Computed values

a-In-Ga-Sn-O (In:Ga:Sn = 4:1:1) containing an H_i defect, realization no. 4 of the 155-atom cell; HSE06 + transition-state theory with r²SCAN prefactors (remark: a learned potential made the glass; the activation energy is too high, to judge by measurements on In-Ga-Zn oxides); activation energy for defect diffusion (charge +1, 100–400 °C) 1.50 eV; log10 of the diffusion pre-exponential factor D_0 in cm²/s, charge state +1, 100 to 400 °C -0.7
an O vacancy in amorphous In2O3, 180-atom sample no. 2; HISS + transition-state theory with r²SCAN prefactors (remark: a learned potential made the glass; not checked against measurements; corrected for the glass's own relaxation); activation energy for defect diffusion (charge +2, 100–400 °C) 1.53 eV; log10 of the diffusion pre-exponential factor D_0 in cm²/s, charge state +2, 100 to 400 °C -0.4
a-In-Sn-Zn-O (In:Sn:Zn = 3:1:2) containing an H_i defect, realization no. 6 of the 145-atom cell; HSE06 (relaxed in HSE06) + transition-state theory with r²SCAN prefactors (remark: a learned potential made the glass; the activation energy is too high, to judge by measurements on In-Ga-Zn oxides); activation energy for defect diffusion (charge +1, 100–400 °C) 1.10 eV; log10 of the diffusion pre-exponential factor D_0 in cm²/s, charge state +1, 100 to 400 °C -1.3